Computed values

low-density a-InGaZnO₄ (ρ = 5.53 g/cm³), O atom (bonded to 1 In, 1 Ga and 2 Zn; 2.94 Å from the defect) at interstitial H (charge +1; as a hydroxyl; nearest metals Zn at 2.5 Å, Zn at 2.5 Å, In at 2.8 Å, Zn at 3.4 Å and In at 3.5 Å) by r²SCAN (remark: not checked against measurements; a learned potential made the glass; without the cell's charged background, about 0.2 eV higher per unit of positive charge; with the core hole its sign may differ) → initial-state O 1s binding-energy shift (relative to its element's mean in the defect-free film) -0.08 eV, initial-state O 1s binding-energy shift (relative to the same atom without the defect) 0.16 eV
SiGe (F-43m) with Sb on 6.25% of the Si sites (1.5×10²¹ cm⁻³), ordered alloy, periodic array of neutral dopants, at the undoped r2SCAN lattice, no spin-orbit coupling by r²SCAN (remark: the same calculation in HSE06 missed its lab check) → calculated change in the band gap (undoped host with as many electrons in jellium) -0.017 eV